DFT results

Within r²SCAN, Li7NbTe2 in P4/nmm is found to have a theoretical Eg of 0.00 eV.